intact Si-N bond near the interface of nitrided SiO2 on Si(001), 1.5 Å into the amorphous SiO2 from interface 1, total charge 0, reaction: Si-N + HCl → Si-Cl + H-N
functional: r2SCAN
remark: one path at one site in one model; may include a change elsewhere in the stack; not checked against measurements
forward barrier: 2.83 eV
reverse barrier: 2.30 eV
reaction energy (final less initial state): 0.52 eV

a Si dangling bond (backed by two Si and one Ge) near the interface of SiO2 on Si0.75Ge0.25(110) strained to Si, 0.8 Å into the Si0.75Ge0.25 from interface 2, total charge 0, reaction: Si-H → bare Si + H in a nearby bond
functional: HSE06
remark: one path at one site in one model; more than one step, with one saddle converged; this method missed its lab check
forward barrier: 2.71 eV

Ga dangling bond back-bonded to three N atoms near the interface of SiO2 on the polar faces of GaN, 0.7 Å into the GaN from interface 1, the Ga face, (0001), of GaN against SiO2, total charge 0, reaction: Ga• + HCl → Ga-Cl + H
functional: LC-ωPBE
remark: one path at one site in one model; the released atom ends up bonded, not free; an end point may not be fully relaxed; more than one step, with one saddle converged; the path dips below its start; not checked against measurements
forward barrier: 1.03 eV

near-interface Ge dangling bond with three Ge back-bonds at GeO2/Ge(001), 0.9 Å into the Ge from interface 1, total charge 0, reaction: Ge-F + H2O → Ge-OH + HF
functional: r2SCAN
remark: one path at one site in one model; HSE06 and r2SCAN have different tops; not checked against measurements
forward barrier: 1.02 eV
reverse barrier: 0.80 eV

near-interface trivalent silicon (two Si back bonds, one O back bond), HfSiO4 on Si(001), 0.7 Å into the Si from interface 1, the upper (001) face of Si against HfSiO4, total charge 0, reaction: Si-H + HCl → Si-Cl + H2
functional: r²SCAN+rVV10
remark: one path at one site in one model; not checked against measurements
forward barrier: 0.71 eV